Calculated properties

| Crystal | Space group | System | Theory | Remark | Result | measured |
|---|---|---|---|---|---|---|
| trigonal Mn6BGe2 | P31m, trigonal | neutral Mn antisite on the Ge site (MnGe), 27-atom cell, from the pure elements | AM05 | doubtful: it includes the strain energy of another functional's geometry | ΔE_f 2.75 eV | - |
| tetragonal Sr2Ag4SbAs3 | P-4m2, tetragonal | neutral As vacancy (VAs) (8-fold site), 30-atom cell | OFR2 | - | density of states within about 0.4 eV of the Fermi energy 0.247 states/eV per atom | - |
| monoclinic Ga3Al4N7 | C2/m, monoclinic | Hg at the Al position (HgAl) (site 2 of 2), 1 in 16 | LDA | doubtful: it includes the strain energy of another functional's geometry | ΔE_sub 8.40 eV | - |
| trigonal CaCu2As2 | P-3m1, trigonal | Ge at the As position (GeAs), 1 in 18 | r2SCAN+D3(BJ)-ATM | - | ΔE_sub 0.88 eV | - |
| Ag2TeCl6 | R-3 | sheet, 2 layers | HSE06+D3(BJ) | - | computed band gap E_g 3.54 eV | - |
| Fe2W | P63/mmc | - | GGA-PBEsol | doubtful: the average over energy may be far from the value at the Fermi level itself, and can even change the other way | density of states within about 0.4 eV of the Fermi energy 1.181 states/eV per atom; near-E_F spin polarization 6.88 % | - |
| tetragonal FePt4Ni4 | I4/mmm, tetragonal | - | HSE06 | - | magnetic moment 0.97 Bohr magnetons per atom | - |
| In3Ga2PSb4 | Imm2 | (100) surface, 8.8 Å film | LDA | doubtful: it includes the strain energy of another functional's geometry | surface energy γ 0.54 J/m^2 | - |
| rhombohedral Pt2CuZn(11-20) | R-3m, rhombohedral | 8.3 Å film | r²SCAN | - | density of states within about 0.2 eV of the Fermi energy 0.496 states/eV per atom | - |
| andalusite (Al2SiO5) | - | H at the O position (HO) (site 4 of 4), 1 in 20 | HSE06 | - | computed largest spacing between adjacent energy levels near the Fermi level 3.484 eV; computed HOMO-LUMO gap 2.117 eV; total magnetization of the cell 1 μB; maximum local spin moment 0.157 μB | undoped Al2SiO5 (andalusite, Pnnm): band gap 9.2 eV (300 K, normal-incidence specular reflectance) |
| tetragonal FeAuZn(101) | P4/nmm, tetragonal | 11.3 Å film | HSE06 | - | density of states within about 0.2 eV of the Fermi energy 0.339 states/eV per atom; maximum local spin moment 3.217 μB | - |
| BaMg2P2 | I4/mmm | neutral Mg-on-P antisite, 45-atom cell, from the pure elements | r2SCAN+SOC | - | ΔE_f 4.63 eV | - |
| Ti2As | Pnma | (001) surface, 8.1 Å film | GGA-PBEsol | - | work function 4.07 eV | - |
| BaPd2Al9 | P6/mmm | Ni substituting for Pd, 1 in 4 | GGA-PBEsol | - | density of states within about 0.4 eV of the Fermi energy 0.351 states/eV per atom | - |
| trigonal SrMg2F6 | P-31m, trigonal | - | HSE06 | - | computed E_g (direct) 9.433 eV | - |
| monoclinic ScAu8Ag2 | C2/m, monoclinic | - | r2SCAN+D3(BJ) | - | ΔE_f -0.30 eV atom⁻¹ | - |
| orthorhombic ZnTe | Pmmn, orthorhombic | - | PBEsol+D3(BJ) | doubtful: it includes the strain energy of another functional's geometry | ΔE_f -0.17 eV atom⁻¹ | ZnTe (zincblende (B3), F-43m): formation enthalpy -120 kJ/mol (298 K) |
| rhombohedral Ga2Al2N3P | R3m, rhombohedral | - | HSE06 | doubtful: it includes the strain energy of another functional's geometry | ΔE_f -0.70 eV atom⁻¹ | - |
| tetragonal Ba2Pt3PdZn4 | P-4m2, tetragonal | - | r2SCAN+SOC | - | density of states within about 0.4 eV of the Fermi energy 0.322 states/eV per atom | - |
| tetragonal Pd2Cu(110) | I4/mmm, tetragonal | 9.6 Å film | r²SCAN | - | work function 5.01 eV | - |
| rhombohedral Sc4AgCu2Ga(10-10) | R-3m, rhombohedral | 6.7 Å film | r²SCAN | - | density of states within about 0.2 eV of the Fermi energy 0.847 states/eV per atom | - |
| monoclinic BaGaTaO5(010) | C2/c, monoclinic | 9.4 Å film | GGA-PBEsol | - | surface energy γ 2.05 J/m^2 | - |
| rhombohedral Zr2Ti3C5 | R-3m, rhombohedral | neutral Ti antisite on the Zr site (TiZr), 40-atom cell | HSE06 | - | density of states within about 0.4 eV of the Fermi energy 0.107 states/eV per atom | - |
| CaAg2Ga | R-3m | (10-10) surface, 7.8 Å film | r²SCAN | - | mean nearest-neighbour distance 2.805 angstrom; film thickness measured between the outermost atomic centers 6.345 angstrom; shortest interatomic contact 2.625 angstrom | - |
| Ca2CrNbO6 | P21/c | (010) surface, 5.5 Å film | r²SCAN | not the ground state | maximum local spin moment 2.329 μB | - |
| NbPd3Zn2 | P4/mmm | (110) surface, 6.0 Å film | HSEsol | - | density of states within about 0.2 eV of the Fermi energy 0.405 states/eV per atom | - |
| rhombohedral SrPd2Al(11-20) | R-3m, rhombohedral | 8.7 Å film | r2SCAN+rVV10 | - | density of states within about 0.2 eV of the Fermi energy 0.498 states/eV per atom | - |
| tetragonal PtB(100) | I4/mmm, tetragonal | 7.6 Å film | r²SCAN | - | density of states within about 0.2 eV of the Fermi energy 0.441 states/eV per atom | - |
| cubic IrBiSe | P213, cubic | - | LDA | - | computed band gap E_g 0.58 eV | - |
| Zr3CoSi3 | C2/m | - | BLYP | - | density of states within about 0.4 eV of the Fermi energy 0.564 states/eV per atom | - |
| delta-AuSn | - | Cr at the Au position (CrAu), 1 in 16 | GGA-PBEsol | - | near-E_F spin polarization -3.77 %; maximum local spin moment 3.232 μB | - |
| orthorhombic MoReSe4 | Pmmn, orthorhombic | isolated sheet, 4 layers | rVV10 | - | computed band gap E_g 0.00 eV | - |